Crystal, Symmetry, Method, Volume [Å³/atom]
V5Au, Cmmm, r2SCAN+SOC, 13.8
Hg5Se4Te, R3m, HSE, 30.6